r2SCAN gives a (110)-oriented InNbHf surface [I4mm, no. 107] (12.5 Å slab) a near-Fermi-level density of states (DOS, window half-width ≈ 0.2 eV) of 1.319 states/eV per atom. optB88-vdW predicts that the (100) surface of La2Au2Al [P4/mbm] (11.8 Å film) has a near-Fermi-level density of states (DOS, window half-width ≈ 0.2 eV) of 0.719 states/eV per atom. PBEsol predicts that a thin film exposing the (110) face of IrVNbTi (~13 Å thick, outermost Ir replaced by Ru) has a near-Fermi-level density of states (DOS, window half-width ≈ 0.2 eV) of 0.892 states/eV per atom. HSE06 predicts that a (10-10)-oriented Zr6CN2 surface [P-31m, no. 162] (9.8 Å slab) has a near-Fermi-level density of states (DOS, window half-width ≈ 0.2 eV) of 0.683 states/eV per atom. LDA predicts that the (100) surface of HfZrZn4 [Immm] (4.3 Å film) has a near-Fermi-level density of states (DOS, window half-width ≈ 0.2 eV) of 1.214 states/eV per atom. r2SCAN gives a (100)-oriented Ru2NdGe2 surface [I4/mmm, no. 139] (4.2 Å slab) a near-Fermi-level density of states (DOS, window half-width ≈ 0.2 eV) of 1.028 states/eV per atom. r2SCAN+D3(BJ)-ATM predicts that the (100) surface of Rh2PdSi2 [P4/mbm] (13.8 Å film) has a near-Fermi-level density of states (DOS, window half-width ≈ 0.2 eV) of 0.467 states/eV per atom. HSE12s gives CoFe5 [P-3m1, no. 164] a near-Fermi-level density of states (DOS, window half-width ≈ 0.2 eV) of 0.307 states/eV per atom, a spin polarization P close to the Fermi level of -36.15 % and a largest atomic spin magnetic moment of 3.217 μB. r2SCAN gives a (100)-oriented GaAgMg2Ba surface [I4mm, no. 107] (9.3 Å slab) a near-Fermi-level density of states (DOS, window half-width ≈ 0.2 eV) of 0.527 states/eV per atom. r2SCAN+D3(BJ) gives tetragonal GeP [I4mm, no. 107] a near-Fermi-level density of states (DOS, window half-width ≈ 0.2 eV) of 0.189 states/eV per atom and a ⟨v_F⟩ of 15.74 10⁵ m/s. HSE06+D3(BJ) gives a 2D sheet of V2CS2 [P-3m1, no. 164] (number of layers: 1) a near-Fermi-level density of states (DOS, window half-width ≈ 0.2 eV) of 0.248 states/eV per atom. rVV10+SOC predicts that a (0001)-oriented AuPt2 surface [P-3m1, no. 164] (7.0 Å slab) (remark: doubtful) has a near-Fermi-level density of states (DOS, window half-width ≈ 0.2 eV) of 1.230 states/eV per atom.